Q: What does r2SCAN+U+rVV10 give for CoFeBrCl₄ (space group No. 12)?
A: The E_form is -0.87 eV/atom.